r²SCAN, of the electrons alone, at long wavelengths run on wakefieldite (VYO4) finished: birefringence Δn = 0.188, refractive index = 1.991; vs expt.: size of the birefringence 0.2268 (single crystal, at 589 nm, positive uniaxial), refractive index 2.1 (tetragonal, single crystal, average index)